First-principles data

At the TPSS level, Y3ScO6 in R-3, #148 shows a calculated smallest direct gap of 4.756 eV. When unstrained SiC (cubic, F-43m) is measured, the smallest direct gap is 6.0 eV (300 K). According to r2SCANh, 51R-SiC (+0.75% uniaxial deformation along [0001]) has a calculated smallest direct gap of 4.135 eV. According to DFT-PBE, AlB3N4 in P-4m2, #115 (biaxial ε∥ = +3%, (110) plane) has a calculated smallest direct gap of 3.493 eV. According to HSE06@PBE, an ultrathin sheet of WSeTe (under an in-plane biaxial strain of +3%) has a calculated smallest direct gap of 1.445 eV. At the GW (G₀W₀@PBE) level, LiBeAs in P4/nmm (+0.75% biaxial strain in the (110) plane) shows a calculated smallest direct gap of 2.060 eV. At the HSEsol level, PbZnTe2 in I4/mcm, #140 shows a calculated smallest direct gap of 0.369 eV. At the revPBE level, ordered Ge0.5Si0.5O2 in Cmmm, #65 (cell parameters taken from SnSiO4) shows a calculated smallest direct gap of 1.184 eV. According to DFT (r2SCAN), InGa2P3 in Imm2 has a calculated smallest direct gap of 1.700 eV.